Computed values

Q: What does PBEsol give for tetragonal SrZrO3 (space group #140) (uniaxial strain ∥ [001]: +0.8%)?
A: The computed band gap is 3.58 eV.

Q: What does r2SCAN give for Li2TiSiO5 (space group #129)?
A: The hole mass (harmonic mean over directions) is 1.521 m_e.

Q: What does MACE-MPA-0 (machine-learned potential) give for SnGeO4 (space group Cmmm) (+1.5% shear strain between [100] and [001])?
A: The energy relative to the unstrained cell is 1.068 meV/atom and the shear stress is 2.050 GPa.

Task: estimate the PBEsol result for InGaMgO4 (space group R3m).
Answer: volume 11.7 Å³/atom

Task: estimate the PBEsol result for Ba4GeSeTe4 (space group R3m).
Answer: hole mass (harmonic mean over directions) 0.459 m_e

Task: estimate the r2SCAN result for NbSiC2 (space group #186).
Answer: density of states within about 0.2 eV of the Fermi level 0.415 states/eV per atom

Q: What does r2SCAN give for GeSc2SeTe3 (space group Imm2) (-1.6% uniaxial strain along [010])?
A: The lattice constant a is 5.799 Å, the lattice constant b is 5.725 Å, the lattice constant c is 11.66 Å, the density is 5.356 g/cm³ and the mean distance to the nearest neighbour is 2.815 Å.

Task: estimate the PET-OMAD-S (machine-learned potential) result for InBSb2 (space group #160) (external pressure of 3 GPa).
Answer: volume 23.9 Å³/atom